Calculated properties

Formula, System, Theory, Remark, Result
gas-phase reaction Al(CH3CH(CH2)CH3)2(CH3O) → Al(CH3CH(CH2)CH3)2 + CH3O, -, rev-vdW-DF2//PBE0-D3(BJ), not checked against measurements, ΔH_298K of reaction 459.3 kJ/mol
gas-phase reaction Ti(iBu)Cl3 → TiHCl3 + Me2C=CH2, -, ωB97M(2)//PBE0-D3(BJ), not checked against measurements, ΔH_298K for the reaction 133.0 kJ/mol
gas-phase abstraction Ru(dmbd)(CO)3 + Cl → Ru(CH3C(CH2)C(CH2)CH2)(CO)3 + HCl, "dmbd: 2,3-dimethylbutadiene", ωB97M-V//ωB97X-D3(BJ), this method missed its lab check on transition metals' reaction enthalpies, 298 K reaction enthalpy -40.7 kJ/mol; free enthalpy of reaction Δ_rG at 100 °C and 1 bar -51.4 kJ/mol; free enthalpy of reaction Δ_rG at 200 °C and 1 bar -54.6 kJ/mol; free enthalpy of reaction Δ_rG at 300 °C and 1 bar -57.8 kJ/mol; free enthalpy of reaction Δ_rG at 400 °C and 1 bar -61.1 kJ/mol
gas-phase reaction ZnH(nPr) → Zn + C3H8, -, PBE0-D3(BJ), not checked against measurements, ΔH_298K for the reaction -43.3 kJ/mol; entropy of reaction at 298 K and 1 bar 97 J/(mol K)
gas-phase conversion of SiCl(CH3)3 to Si(CH3)3(NHNH2) via protonolysis by N2H4 with release of HCl, -, CCSD(T)//ωB97X-D3(BJ), -, 298 K reaction enthalpy 50.6 kJ/mol
gas-phase reaction CH2CHNH2 → CH2CH + NH2, -, r2SCAN-D4//PBE0-D3(BJ), not checked against measurements, ΔH_298K of reaction 405.4 kJ/mol
gas-phase reaction SiH2Me2 + HF → SiHMe2F + H2, -, ωB97M-V//PBE0-D3(BJ), -, "ΔH_298K for the reaction -134.1 kJ/mol; reaction Gibbs energy, Δ_rG, at T = 298 K and p = 1 bar -129 kJ/mol; reaction Gibbs energy, Δ_rG, at T = 500 K and p = 1 bar -126 kJ/mol; reaction Gibbs energy, Δ_rG, at T = 700 K and p = 1 bar -124 kJ/mol"
the gas-phase oxidative addition MoCp(CO)(NO) + HI → MoHCpI(CO)(NO), -, ωB97M-V//ωB97X-D3(BJ) (ωB97X-V for some structures), this method missed its lab check on transition metals' reaction enthalpies, 298 K reaction enthalpy -190.9 kJ/mol; free enthalpy of reaction Δ_rG at 100 °C and 1 bar -133.0 kJ/mol; free enthalpy of reaction Δ_rG at 200 °C and 1 bar -117.1 kJ/mol; free enthalpy of reaction Δ_rG at 300 °C and 1 bar -101.2 kJ/mol; free enthalpy of reaction Δ_rG at 400 °C and 1 bar -85.3 kJ/mol